Q: What does r²SCAN+U give for monoclinic Ce8Pt2ZrO20 (space group C2/m)?
A: The density is 7.83 g/cm3 and the ΔE vs. competing phases is 48 meV per atom.

Q: What does DFT-HSE06 give for tetragonal Zn3Al14O24 (space group I-4m2)?
A: The calculated minimum direct band gap is 5.26 eV, the density is 4.14 g/cm3 and the ΔE vs. competing phases is 53 meV per atom.

Q: What does r²SCAN+D4 give for rhombohedral B3C26N3 (space group R3m)?
A: The bulk modulus B is 156 GPa.

Task: estimate the DFT-r2SCAN result for tetragonal Ag3Sn5P6 (space group I-42m).
Answer: net magnetic moment μ 0.00 μB per atom

Q: What does r²SCAN+rVV10 give for hexagonal Zr5Pb3 (space group P63/mcm)?
A: The calculated energy band gap is 0.00 eV.
In the lab, Zr5Pb3 (P63/mcm) shows a band gap of 0 eV (D8_8, a metal, no gap).

Q: What does r²SCAN+U give for trigonal LiBaCuF6 (space group P312)?
A: The density is 4.13 g/cm3 and the ΔE vs. competing phases is 20 meV per atom.

Task: estimate the the study of a defect (r²SCAN, against HSE06's band edges, with one trapped carrier's self-interaction removed) result for a Sr dopant on an Y site (Sr_Y) in rhombohedral YAgO2 (space group R-3m).
Answer: defect formation energy at mid-gap under the most favorable growth conditions 0.05 eV

Q: What does rev-vdW-DF2 give for YSnF7 (space group P21)?
A: The ΔH_f is -3.32 eV atom⁻¹.